DFT results

At the HSE06 (partly with r2SCAN force constants) + T-matrix and Boltzmann transport level, K on Ga's site in wurtzite GaN (P63mc) (charge -2, no free-carrier scattering, 1e20 defects/cm³) (remark: the same calculation in r2SCAN missed its lab check on dopants that give free carriers; the defect's scattering is probably a little low) shows a mean defect-induced phonon scattering rate at 1 THz of 0.30 ns⁻¹, a mean defect-induced phonon scattering rate at 1.5 THz of 1.6 ns⁻¹, a mean defect-induced phonon scattering rate at 2 THz of 6.5 ns⁻¹, a mean defect-induced phonon scattering rate at 3 THz of 150 ns⁻¹, a mean defect-induced phonon scattering rate at 4 THz of 99 ns⁻¹ and a mean defect-induced phonon scattering rate at 6 THz of 59 ns⁻¹.

At the HSE06-D3(BJ)//r2SCAN+rVV10 level, a neutral P atom on Ge's site in clean germanium (001) surface with a 2×1 reconstruction (1.28 nm² slab cell) (remark: r2SCAN+rVV10 missed its lab check) shows a segregation energy to the first (top) atomic layer from the 9th (negative = energetically favored) of -0.81 eV, a ΔE(9→2), negative when favorable of -0.61 eV, a third-layer segregation energy between the dimer rows, referenced to the ninth layer, negative if favourable of -0.18 eV, a ΔE(9→3) under a dimer row, negative when favorable of -0.69 eV, an E_seg(9→4), inter-row site, negative = favourable of -0.18 eV and a segregation energy from the ninth to the fourth atomic layer (under a dimer row), negative if favourable of -0.58 eV.

At the rev-vdW-DF2//r2SCAN+rVV10 level, the etch step (*Si)SiCl3 → *SiCl + SiCl2(g) (SiCl2 leaving; once the site has reacted with 2 Cl2; Ge in place of one of the site's Si neighbours) on Si(100)-(2×1) surface with every surface dimer terminated by one Cl per atom (lateral cell area of 1.18 nm²) (remark: r2SCAN+rVV10 missed its lab check on barriers; includes the strain of a crowded layer) shows an activation barrier of 0.74 eV, a reverse activation energy from the adsorbed products of 0.31 eV and a max_(i<j) (Ej − Ei) along the reaction path, including desorption of 0.74 eV.

According to ωB97M(2)//PBE0-D3(BJ), the gas-phase reaction GeMe3(iPr) → GeHMe3 + propene (remark: not checked against measurements) has a ΔH^‡(298 K), single step of 402.5 kJ mol⁻¹.

According to r2SCAN with HSE06 band edges, interstitial Al in alpha-Si3N4 (P31c) (in the growth that favours it most, with chemical potentials relative to the elements of -1.03 eV for Al) (remark: a lower state may be missing; not checked against measurements) has a formation energy E_f of the defect with charge +2 for a Fermi level at the top of the valence band of -0.54 eV, a formation energy E_f of the defect with charge -2 for a Fermi level at the top of the valence band of 14.11 eV and a formation energy E_f of the defect with charge -3 for a Fermi level at the top of the valence band of 19.13 eV.

According to r²SCAN, CaSi2 (R-3m) (remark: not checked against measurements) has an E_f(Schottky) per formula unit, defects at infinite separation of 2.96 eV, an antisite pair formation energy (non-interacting defects) of 5.96 eV, a Ca Frenkel pair formation energy for well-separated defects of 4.95 eV and a Si Frenkel pair formation energy for well-separated defects of 3.40 eV.

At the harmonic transition-state theory on rev-vdW-DF2 level, CH3CH(CH3)NH2* → CH3C(CH3)NH2* + H* on Rh(111) (remark: this method missed its lab check on barriers) shows a log₁₀ of the forward rate constant kf (s⁻¹) at 200 °C of 5.6, a log₁₀ of the forward rate constant kf (s⁻¹) at 300 °C of 6.8, a log₁₀ of the forward rate constant kf (s⁻¹) at 400 °C of 7.7, a lg(k_rev/s⁻¹) at 300 °C, site-normalised, unit coverages of 5.4 and a log10 of the fraction of gas-phase collisions with the surface that lead to reaction at 300 °C of 0.0.

According to r2SCAN on r2SCAN+rVV10 geometries, a surface Co atom (bonded to 9 Co, and to C of the adsorbate; 0.1 Å above the adsorbate-free surface's top heavy atom; one of 6 alike) beside reacted AlMe3 (split into CH3Al (on Co) and 2 × CH3 (on Co)) on pristine Co(0001) (surface coverage 1.19 nm⁻²) (remark: other products may be lower) has a ground-state Bader charge of Co of 0.11 e, a Bader charge of Co with the core hole (hole charge included) of 0.00 e, a ground-state spin moment localized on Co of 1.80 Bohr magnetons and a Co atomic spin moment (core-hole state) of 0.48 Bohr magnetons.

According to r2SCAN + one-dimensional multiphonon theory with HSE06 coupling, a W-for-Si substitution in 4H-SiC (at a cubic (k) Si lattice site, total spin moment 0 μB in the +2 charge state and 1 μB in the +1 charge state) (remark: from an extrapolated curve; other routes probably dominate; such values missed their lab check badly, and real capture can be far faster) has an electron-capture cross section of the +2 charge state at room temperature, direct multiphonon process of 8.5e-23 cm².

At the r2SCAN-D4//ωB97X-D3(BJ) level, gaseous TiCl2Br (name: bromodichlorotitanium) shows a first vertical ionization energy of 8.75 eV.

According to BEEF-vdW on rev-vdW-DF2 geometries, an ordered monolayer of the amine C10H6F17N (R-NH2 → RNH2*, R = 1H,1H,2H,2H-perfluorodecyl) on pristine W(110) (3.54 × 10¹⁴ molecules/cm², 1 per cell) (remark: this kind of calculation missed its lab check; such changes were mostly too negative) has a ΔWF upon coating of -1.28 eV.

At the r2SCAN-D4//ωB97X-D3(BJ) level, the gas-phase dissociative ionization e⁻ + MoO2Cl2(OMe2) → MoOCl2(OMe2)⁺ + O + 2 e⁻ (remark: not checked against measurements) shows a 0 K thermochemical limit for the reaction of 13.22 eV.